ωB97X-D3(BJ) run on gaseous Nb(tBu)F4, name: (tert-butyl)tetrafluoroniobium finished: net Hirshfeld charge on the Nb atom = 1.01 e, net Hirshfeld charge on the tert-butyl fragment = -0.01 e, minimum Hirshfeld charge on a single F atom = -0.26 e, highest Hirshfeld charge on any F atom = -0.24 e